First-principles data

compound & space group & functional & E$_{form}$ [eV/atom] \\
\hline
La$_{2}$Sb$_{2}$O$_{4}$I$_{3}$Br & I4mm & MACE-MPA-0+D3(BJ) (machine-learned potential) & -2.14 \\
Cs$_{4}$MgCdGe$_{2}$ & C2/m & DFT (PBEsol) & -0.12 \\